First-principles data

ωB97M-V//ωB97X-D3(BJ) run on gas-phase dissociation HfMe(OMe)⁻ → Hf(OMe) + CH3⁻ (remark: not checked against measurements) finished: dissociation energy at 0 K = 3.11 eV
r²SCAN-D4//ωB97X-D3(BJ) run on dissociative (e,2e) reaction of gas-phase InHF leading to neutral InF and the H⁺ ion (remark: not checked against measurements) finished: thermochemical threshold energy at 0 K = 14.45 eV
RPBE-D3//r²SCAN+rVV10 run on bis(bis(trimethylsilyl)amido)germanium adsorbed on α-cristobalite SiO2(101) with 4.9 single silanols per nm², molecularly adsorbed at 0.61 per nm² (remark: the same calculation in r2SCAN+rVV10 missed its lab check) finished: adsorption energy (negative if bound) = -0.85 eV
rev-vdW-DF2 on r²SCAN+rVV10 geometries run on Si36F8O68 model of FSG (SiOF) containing 7 atom % F, reaction Si-O + H2 → Si-H + H-O of one molecule with one Si-O bond, lowest among the bonds of this kind examined (remark: the same calculation in r2SCAN+rVV10 missed its lab check on reaction energies; the glass is a bond-switching model) finished: reaction energy (from the free gas and the empty glass, negative if favourable) = 0.66 eV
r²SCAN + harmonic transition-state theory run on oxygen vacancy (V_O) close to the interface between amorphous HfO2 and amorphous SiO2, 1.5 Å into the amorphous SiO2 from interface 1, total charge 0, reaction: the O vacancy + H2 → 2 H on its cations (remark: one path at one site in one model; the H2 is bound to the site; only H's modes are counted; no tunnelling; not checked against measurements) finished: kinetic isotope effect on the reverse rate, hydrogen over deuterium (at 125 °C) = 1.9, kinetic isotope effect on the reverse rate, hydrogen over deuterium (at 400 °C) = 1.6
one-shot HSE06 on r²SCAN+rVV10 orbitals and geometries run on free-standing (110) film of 14 cation layers cut from zinc blende (F-43m) ZnO, 4.5 x 4.5 x 4.5 Å reference cell for hkl, uncovered surfaces (remark: not checked against measurements) finished: surface energy (mean of both faces) = 1.02 J/m², energy relative to the bulk wurtzite (P63mc) phase = 156.1 meV per cation, energy of the crystal that it was cut from relative to the bulk wurtzite (P63mc) phase = 22.6 meV per cation
binary-encounter-Bethe (BEB) theory on Hartree-Fock orbitals with an ωB97M-V threshold run on gaseous GaCl2(OiPr), name: dichloro(isopropoxo)gallium (remark: not checked against measurements) finished: total electron-impact ionization cross section at 100 eV = 17.1 Å², total electron-impact ionization cross section at 200 eV = 13.9 Å², total electron-impact ionization cross section at 500 eV = 8.39 Å², total electron-impact ionization cross section at 1000 eV = 5.18 Å²
ωB97M-V//ωB97X-D3(BJ) run on gas-phase dissociative electron attachment e⁻ + Me2C=CH2 → CH3C(CH)CH3 + H⁻, parent molecule: isobutene (remark: not checked against measurements) finished: thermochemical threshold energy at 0 K = 4.03 eV